cubic RuSi [Pm-3m], free-standing wire, 0.55 nm across and running along [110],, modeled as a periodic Ru4Si4 cell of 8 atoms by RPBE on rescaled r2SCAN geometries → density of states at the Fermi level 0.793 states/(eV atom)
TiC [Fm-3m], randomly placed N atoms on C sites, 2.9 per 100 lattice sites, or 6% of the C sites by PBEsol → density of states at the Fermi level 0.17 states/(eV atom)
RhAl [Pm-3m], free-standing 0.84 nm thick (110) film, 4 atomic layers by PBEsol + non-self-consistent spin-orbit coupling on rescaled r2SCAN geometries → density of states at the Fermi level 0.421 states/(eV atom)
cubic Rh [Fm-3m], freestanding 0.66-nm-thick (111)-oriented thin film, 3 atomic layers thick, top surface covered by an ordered fluorine overlayer at 8 atoms nm⁻² by PBEsol on rescaled r2SCAN geometries → DOS(EF) normalised by the number of atoms in the conductor 1.39 states/(eV atom)